First-principles data

We ran DFT-r2SCAN on Mo (bcc) sigma-5 (310)[001] symmetric tilt boundary containing Be (1 solute atom per 0.78 nm²) (remark: not checked against measurements) and found that its E_seg^FS (substitutional site in bulk Mo → as-cleaved surface site, negative = bound) is -1.14 eV.

When Ga segregated to the coincidence interface between Mo(110) and Ru(0001) (areal solute density 1/1.05 nm⁻², commensurate 15:16 surface cells, θ = 24.7°, ε(Ru) = 3%, 0.9%) is calculated with DFT-r2SCAN (remark: not checked against measurements; an idealized interface, with no sites tried inside the Ru), the surface segregation energy of the solute at the Ru fracture surface relative to a substitutional site in bulk Mo (negative = favorable) is -0.74 eV.

When Mn at the Mo(110)/TiN(001) coincidence interface (1 solute per 0.84 nm², 12:10 surface unit cell match, twist angle 26.2°, TiN strain -1.9% and -4.1%) is calculated with DFT-r2SCAN (remark: not checked against measurements; an idealized interface, with no sites tried inside the TiN; the fracture surfaces are metastable), the free-surface segregation energy of a solute from a substitutional site in bulk Mo to the TiN fracture surface (negative if bound) is 1.76 eV.